When Ir(EtCp)(CO)2 adsorbed on Ir(111) precovered with 1.9 (EtCp) per nm² (periodic surface cell of 1.61 square nanometres) is calculated with rev-vdW-DF2 (remark: an adsorbate's ring lies on the surface, and has nearly left its metal), the shortest bond from adsorbate Ir to surface Ir is 2.58 Å, the shortest C–Ir bond length between adsorbate and surface is 1.97 Å, the longest C-C bond length in the adsorbate is 1.54 Å, the d$_{max}$(Ir-C) within the adsorbate is 2.15 Å and the d$_{max}$(C-O) within the adsorbate is 1.20 Å.